Computed values

crystal	system	theory	remark	segregation energy at the most stable site, relative to a substitutional site in bulk NiAl (negative = favorable segregation) [eV]
P substituting for Ni at the Σ7 (321)[-111] symmetric tilt grain boundary in CsCl-type NiAl	one solute atom per 0.92 nm²	PBEsol	not checked against measurements	-1.49